Q: What does r2SCAN give for LiGa2AsSe2 in I-4m2, tetragonal?
A: The E_form is -0.8 eV/atom.

Task: estimate the r²SCAN+rVV10 result for LiZn4AlSe6 in P3.
Answer: mean atomic volume 23 Å^3/atom

Q: What does r2SCAN give for Zn2AuInO4 (11-20) in P6_3/mmc, hexagonal?
A: The valence band maximum below the vacuum level is 5.1 eV.

Q: What does r2SCAN give for YAl(BO3)2 in P63/m?
A: The mass density is 3.97 g/cm3, the energy relative to competing phases is 27 meV per atom and the energy of cohesion is 6.87 eV/atom.

Task: estimate the r²SCAN+rVV10 result for Si2Se3 in Cm, monoclinic.
Answer: E_form -0.4 eV/atom

Q: What does r2SCAN give for the (011) surface of ZrTiO4 in P2/c?
A: The specific surface energy is 0.7 J m⁻².

Q: What does r2SCAN give for Zr4TaB2 in Pmmn?
A: The mass density is 7.88 g/cm3, the energy relative to competing phases is 62 meV per atom, the energy of cohesion is 6.58 eV/atom and the N(E_F) is 0.70 per eV per atom.

Q: What does r2SCAN give for Cd2Ru2O7 in Fd-3m, cubic?
A: The net magnetic moment μ is 0.0 μB/atom.